Computed values

[r2SCAN] YZrRe3Ir in P63mc: total magnetic moment per atom = 0.0 μ_B/atom
[r2SCAN] Ca2PtO4 in Pbam: total magnetic moment per atom = 0.0 μ_B/atom
[r2SCAN] Mn6In2B in P-3m1: total magnetic moment per atom = 0.0 μ_B/atom
[r2SCAN] Mg3MnNi5 in P-3m1 (remark: the magnetic order is undecided): total magnetic moment per atom = 0.0 μ_B/atom
[r2SCAN] Ga2Sn2S5 in Pna21: total magnetic moment per atom = 0.0 μ_B/atom
[HSE06] Cu2SiTe3 in Cmc21: total magnetic moment per atom = 0.0 μ_B/atom
[r2SCAN] TaW8Re4Si26 in I4/m: total magnetic moment per atom = 0.0 μ_B/atom
[r2SCAN+rVV10] CaMgB4C4 in P4/nbm: total magnetic moment per atom = 0.0 μ_B/atom
[r2SCAN] La2UO6 in Fddd: total magnetic moment per atom = 0.0 μ_B/atom
[r2SCAN+rVV10] Ag3VS4 in P-43n: total magnetic moment per atom = 0.0 μ_B/atom
[r2SCAN+rVV10] GdCd7Zn8AsTe7Se8 in Cm (remark: the magnetic order is undecided): total magnetic moment per atom = 0.2 μ_B/atom
[r2SCAN+rVV10] RbLi4AsI2 in P4/mmm: total magnetic moment per atom = 0.0 μ_B/atom
[r2SCAN] ReRh in Pmma: total magnetic moment per atom = 0.0 μ_B/atom
[PBEsol] Cu4Al4PSe6Br in F-43m: total magnetic moment per atom = 0.0 μ_B/atom
[r2SCAN] ScAl7P8 in P3m1: total magnetic moment per atom = 0.0 μ_B/atom
[HSE06+D3] AlSiTe3 in R-3: total magnetic moment per atom = 0.0 μ_B/atom
[r2SCAN] ordered Ba0.25Sr0.75B2S4 in P222: total magnetic moment per atom = 0.0 μ_B/atom
[HSE06] K2ZnSi4 in P-4m2: total magnetic moment per atom = 0.0 μ_B/atom
[r2SCAN+D4] NbAsO4 in Pnma: total magnetic moment per atom = 0.0 μ_B/atom
[r2SCAN] Mo6Os in C2/m: total magnetic moment per atom = 0.0 μ_B/atom
[r2SCAN] V5Si14 in C2: total magnetic moment per atom = 0.0 μ_B/atom
[r2SCAN+rVV10] HgSn7Se14 in R-3: total magnetic moment per atom = 0.0 μ_B/atom
[r2SCAN] NiV3O6 in R-3: total magnetic moment per atom = 0.3 μ_B/atom
[r2SCAN] Ba29MoO32 in Cmmm: total magnetic moment per atom = 0.0 μ_B/atom
[r2SCAN+rVV10] GaTi4Ge2SbO16 in Pmma: total magnetic moment per atom = 0.0 μ_B/atom
[r2SCAN+rVV10] PrClF2 in Pnma (remark: 4f moments left out): total magnetic moment per atom = 0.0 μ_B/atom
[r2SCAN] CdIn15O24 in R-3 (remark: the magnetic order is undecided): total magnetic moment per atom = 0.0 μ_B/atom
[r2SCAN] Lu4Hf2C5 in C2/m (remark: the magnetic order is undecided): total magnetic moment per atom = 0.0 μ_B/atom
[r2SCAN] CuZn10Ga3Al4TaV5N24 in P1: total magnetic moment per atom = 0.0 μ_B/atom
[r2SCAN+U] CsCu3Co4Ge2O12 in C2/m: total magnetic moment per atom = 0.0 μ_B/atom
[r2SCAN] La2CuGa3 in P-6m2: total magnetic moment per atom = 0.0 μ_B/atom
[r2SCAN] Au4Ti3O8 in R-3m: total magnetic moment per atom = 0.0 μ_B/atom